DFT results

crystal, symmetry, theory, "electronic permittivity, as AMSET was given it"
MgZn₄Te₅, No. 156, perturbation theory (r2SCAN), 7.1
MgCN₂ (magnesium cyanamide), No. 166, perturbation theory (r2SCAN), 3.2